Calculated properties

InZnZrHf (I4/mmm), under an applied pressure of 5 GPa / rVV10 / density of states within about 0.2 eV of the Fermi energy: 0.814 states/eV per atom
HgPdSc4 (P4/mmm) / WC / density of states within about 0.2 eV of the Fermi energy: 1.486 states/eV per atom